Computed values

Task: estimate the r2SCAN result for hafnium on the silicon site complexed with an oxygen self-interstitial in α-quartz silicon(IV) oxide (charge -2, atom: Hf with 5 O at 1.96 to 2.07 Å, part of the defect).
Answer: Bader charge of Hf (ground state) 2.63 e

Task: estimate the r2SCAN result for yttrium on the hafnium site complexed with the oxygen vacancy in HfZrO₄ (hafnium zirconate) [Pc] (polar orthorhombic phase, alternating Hf/Zr (001) layers, charge state +1, O site coordinated by 2 Hf (2.04–2.13 Å) and 1 Zr (2.17 Å)).
Answer: Bader charge of Hf (one atom 3.1 Å from the defect's centre) 2.60 e, Bader charge of O (one atom 3.1 Å from the defect's centre) -1.31 e, Bader charge of Zr (one atom 3.1 Å from the defect's centre) 2.62 e, Bader charge of O (one atom 3.2 Å from the defect's centre) -1.36 e, Bader charge of O (one atom 3.3 Å from the defect's centre) -1.34 e and Bader charge of O (one atom 3.4 Å from the defect's centre) -1.34 e

Q: What does r²SCAN on r²SCAN+rVV10 geometries give for a surface Hf atom (bonded to 6 O; 0.9 Å below the adsorbate-free surface's top heavy atom) beside reacted acetylacetone (enol) (split into C5H7O2 (on Hf) and H (on O)) on pristine (001) facet of m-HfO₂ (surface coverage 0.95 nm⁻²) (remark: the surface is metastable, as it has a lower form; other products may be lower)?
A: The Bader charge of Hf (ground state) is 2.63 e and the Bader charge of Hf (with the core hole, counting its charge) is 2.77 e.

Task: estimate the r²SCAN on r²SCAN+rVV10 geometries result for a Hf atom (bonded to 4 O, and to Ru of the surface) of intact adsorbed Hf(OMe)4 on clean Ru(0001) (surface coverage 0.99 nm⁻²).
Answer: Bader charge of Hf (ground state) 2.31 e, Bader charge of Hf (with the core hole, counting its charge) 2.15 e and adsorbate's gain of Bader electrons with the core hole (which overstates the charge transfer) 0.98

Task: estimate the r²SCAN on r²SCAN+rVV10 geometries result for a Hf atom (in C9H24HfN3; bonded to 3 N, and to O of the surface) of the adsorbed product of the step O-H* + Hf(NEtMe)4 → O-Hf(NEtMe)3* + HNEtMe on (OH + H)/Ge(100)-(2×1) (one pair per dimer, all OH on one side of the row) (surface coverage 0.78 nm⁻²) (remark: the product may have lower forms).
Answer: Bader charge of Hf (ground state) 2.38 e, Bader charge of Hf (with the core hole, counting its charge) 2.39 e and adsorbate's gain of Bader electrons with the core hole (which overstates the charge transfer) 0.26

Task: estimate the r2SCAN result for a Hf atom (bonded to 7 O at 2.06 to 2.26 Å; 5.5 Å into the amorphous HfO2 from the electrode's outer plane) in a stack of amorphous HfO₂ sandwiched between TiN(001) electrodes (remark: one small model of the interface; the stack has a lower, rebuilt form).
Answer: Bader charge of Hf (ground state) 2.73 e

Task: estimate the r2SCAN result for yttrium on the hafnium site in hafnon (hafnium(IV) silicate) (charge -1, atom: Hf with 8 O at 2.09 to 2.33 Å, 3.6 Å from the defect).
Answer: Bader charge of Hf (ground state) 2.73 e and change in the Bader charge of Hf (from the perfect crystal) -0.01 e

Q: What does r²SCAN+rVV10 give for individual Hf atom on a free-standing 1H-MoS₂ membrane with a defect cut from its upper face by removing one Mo and three S atoms bonded to it (at its adsorption site for approach from above)?
A: The Bader charge of Hf is 1.67 e, the Hirshfeld moment of Hf is 0.27 μB, the net spin moment is 2 μB, the shortest Hf-S distance is 2.41 Å and the shortest Hf-Mo distance is 3.02 Å.